{"formula": "c(4×4)β reconstruction of clean GaAs(001)", "case": "reaction SbH3(g) → SbH2* + H* (dissociative adsorption) at the two atoms of one dimer (bare As and bare As), central dimer of the block, 1.28 nm² surface cell", "xc": "RPBE//r²SCAN+rVV10", "remark": "not checked against measurements", "adsorption energy before reaction, E(adsorbed) − E(separated) [eV]": 0.15}
{"formula": "clean Si(111)-2x2, adatom model", "case": "reaction PH2C(CH3)3(g) → PHC(CH3)3* + H* (dissociative adsorption; PHC(CH3)3 goes to the Si rest atom and H to the Si adatom) at an adatom and the nearest rest atom (bare Si and bare Si), cell cross-section 1.54 nm² parallel to the surface", "xc": "r²SCAN+rVV10", "remark": "not checked against measurements; the path was followed in a higher electronic state; the surface has already gained unpaired spins", "adsorption energy before reaction, E(adsorbed) − E(separated) [eV]": -1.19}
{"formula": "low-cristobalite SiO₂(101) with 4.9 single silanol groups per square nanometre", "case": "reaction O-Ni(acac)* + H2O → O-Ni(OH)* + Hacac (co-reactant's ligand exchange; following O-H* + Ni(acac)2 → O-Ni(acac)* + Hacac; the grafted Ni is bonded to one O and one OH of the surface), cell cross-section 1.63 nm² parallel to the surface", "xc": "ωB97M-V//r²SCAN+rVV10", "remark": "not checked against measurements", "adsorption energy before reaction, E(adsorbed) − E(separated) [eV]": -0.87, "reaction energy from separated reactants to separated products [eV]": 1.66, "reaction energy from separated reactants to separated products, best site found [eV]": 1.17, "energy of the adsorbed products relative to the separated reactants, before desorption [eV]": 0.67, "energy cost of desorbing the gaseous product from the surface [eV]": 0.99}
{"formula": "hydrogen-terminated germanium (110) with one Ge-H bond per top-layer atom", "case": "etch step (*Ge)(*GeH)GeBr2 + HBr(g) → (*Ge)GeBr3 + *GeH2 (HBr breaking the Ge-Ge chain bond; once the site has reacted with 1 HBr), computational cell spanning 1.36 nm² in the surface plane", "xc": "HSE06-D3(BJ)//r²SCAN+rVV10", "remark": "not checked against measurements", "E_ads = E(surface + reactant) − E(surface) − E(reactant) [eV]": -0.29}